Calculated properties

compound; space group; method; formation energy [eV/atom]
Pd20ZnCd3; I4/mmm; GGA-PBEsol; -0.13